formula; space group; system; functional; remark; result
α-cristobalite SiO2(101) surface with a coverage of 4.9 F/nm²; -; etch step (*O)3SiF + H2O(g) → (*O)2SiF(OH) + *OH (H2O breaking the Si-O back bond), 1.63 nm² slab model; HSE06-D3(BJ)//r2SCAN+rVV10; not checked against measurements; "energy change on adsorption of the intact reactant (negative if bound) -0.26 eV; reaction energy from separated reactants to product 0.43 eV; energy of reaction from isolated reactants to product at the most favorable site sampled -0.05 eV"
bond scission of adsorbed CH2CCHC that gives CHCCHC* and H* on iridium (111); -; -; rev-vdW-DF2; not checked against measurements; surface reaction energy ΔE, each adsorbate in its own cell 0.19 eV
gas-phase dissociation AlH2(NMe3) → AlH(NMe3) + H; -; -; ωB97M-V//ωB97X-D3(BJ); not checked against measurements; bond dissociation energy at 0 K 2.38 eV
ZnInGaO4; R3m; Fe_In, ordered structure, charge state +2, 3 unpaired electrons; HSE06; its small supercell probably lowers the symmetry; "separation between the iron atom and each of its 4 nearest oxygen atoms 1.92 Å; stretching force constant between iron and each of its 4 nearest oxygen atoms 3.3 eV/Å²; Fe–O distance (5th nearest O atom) 1.93 Å; k_stretch(Fe–O) for the 5th nearest O 2.6 eV/Å²; Fe–O distance (6th nearest O atom) 1.95 Å; k_stretch(Fe–O) for the 6th nearest O 2.6 eV/Å²"